SevenNet-l3i5 (machine-learned potential) gives Gd4O4SeS [P2/m] an enthalpy of mixing ΔH_mix from the P-3m1 end members Gd2O2Se and Gd2O2S of 4.470 meV per atom.